crystal & space group & system & functional & remark & result \\
\hline
GaInCu2O4 & Pnnm & - & SCAN & - & computed direct band gap 0.955 eV \\
Ti6Zn4AlCd & C2/m & - & DFT (PBEsol) & doubtful & magnetic moment per atom 0.09 μB/atom \\
CoFeMn2Ba2P4 & C222 & - & r2SCAN+SOC & - & near-Fermi-level density of states (DOS, window half-width ≈ 0.2 eV) 0.675 states/eV per atom \\
CoRuZrSc & P4mm & - & DFT (PBEsol) & - & near-Fermi-level density of states (DOS, window half-width ≈ 0.2 eV) 0.416 states/eV per atom; average Fermi velocity 3.457 10⁵ m/s; isotropic shear modulus μ (Hill approximation) 70.83 GPa; isotropic Young's modulus in the Voigt–Reuss–Hill (VRH) scheme 185.0 GPa; C11 295.3 GPa; C12 102.3 GPa \\
TaHf3N4 & Pmm2 & +2.25% uniaxial strain along [100] & hybrid DFT (HSE06) & - & computed VBM–CBM gap 0.00 eV \\
Sc2O & P63mc & - & HSEsol & - & computed VBM–CBM gap 0.00 eV \\
TaNb5S6 & P-31m & +3% biaxial strain in the (0001) plane & hybrid DFT (HSE06) & - & near-Fermi-level density of states (DOS, window half-width ≈ 0.4 eV) 0.509 states/eV per atom; mean in-plane stress (negative in compression) 9.099 GPa \\
CaScSe2 & P4/mmm & - & optB88-vdW & - & near-Fermi-level density of states (DOS, window half-width ≈ 0.2 eV) 0.462 states/eV per atom; average Fermi velocity 5.082 10⁵ m/s \\
BiTaNa2O6 & R3 & +1.6% biaxial strain in the (10-10) plane, other dimensions held & hybrid DFT (HSE06) & - & computed VBM–CBM gap 2.41 eV \\
MoLaN3 & Pmc21 & +0.8% uniaxial strain along [010] & hybrid DFT (HSE06) & - & computed VBM–CBM gap 1.66 eV \\
VHf2N3 & Immm & - & DFT (r2SCAN) & - & average nearest-neighbor distance 2.214 Å; lattice parameter a 3.181 Å; unit-cell parameter b 4.447 Å; c-axis length 9.361 Å; average V-site bond length (6 nearest neighbors) 2.229 Å \\
InSCl & R3m & - & r2SCAN+D3(BJ) & - & lowest Γ-point phonon frequency excluding acoustic modes (imaginary reported as negative) 34.28 cm^-1 \\
CuKTe & P63/mmc & - & PBEsol0 & - & computed direct band gap 2.069 eV \\
Ge3SeS5 & P3m1 & - & r2SCAN+D3(BJ) & - & formation enthalpy -0.32 eV per atom \\
AlIn5Sb6 & P3m1 & - & r2SCAN+rVV10 & - & volume 33.7 A^3/atom \\
AuCaSb & P63mc & +2.4% uniaxial strain along [1-100] & optB86b-vdW & - & near-Fermi-level density of states (DOS, window half-width ≈ 0.2 eV) 0.073 states/eV per atom \\